First-principles data

| compound | system | functional | remark | initial-state O 1s binding-energy shift (relative to its element's mean in the defect-free film) [eV] | initial-state O 1s binding-energy shift (relative to the same atom without the defect) [eV] |
|---|---|---|---|---|---|
| amorphous InGaZnO4 (cooled at 270 K/ps) | O atom (bonded to 1 Ga and 3 Zn; 3.84 Å from the defect) at interstitial H (charge -1; as H on metal; nearest metals In at 1.8 Å, Zn at 2.0 Å, Zn at 2.5 Å, Ga at 3.2 Å and Zn at 3.2 Å) | r²SCAN | not checked against measurements; a learned potential made the glass; usually not the lowest form at this charge; includes a lasting rearrangement of the glass; without the cell's charged background, about 0.2 eV higher per unit of positive charge; with the core hole its sign may differ | -0.48 | -0.46 |